DFT results

compound; symmetry; method; average layer-to-layer distance [Å]
Sb₆STe₈; No. 12; PBE+D3(BJ); 9.888
SnPt₂Se₆; No. 12; PBE+D3(BJ); 5.606
HfVTe₄; No. 10; PBE+D3(BJ); 6.424
Sn₄S₇Se; No. 8; PBE+D3(BJ); 5.838
Pb₂Sn₂S₃Se₃; No. 12; PBE+D3(BJ); 8.859
AgCrP₂Se₆; No. 5; rev-vdW-DF2; 6.676
HfZrAs₂Br₂; No. 10; PBE+D3(BJ); 6.220
VSn₂S₆; No. 12; PBE+D3(BJ); 5.542
PbNiI₄; No. 12; rev-vdW-DF2; 6.555
W₂S₃Se; No. 6; PBE+D3(BJ); 6.172
TaSnS₃Se; No. 6; PBE+D3(BJ); 5.764
Sc₅Cl₈; No. 12; PBE+D3(BJ); 6.473
HfNbSe₄; No. 10; PBE+D3(BJ); 6.050
GeSiP₂; No. 8; PBE+D3(BJ); 6.170
GaNbS2Se2; Pm; r2SCAN+D3(BJ); 5.902
W₂NbS₄Se₂; No. 8; PBE+D3(BJ); 6.053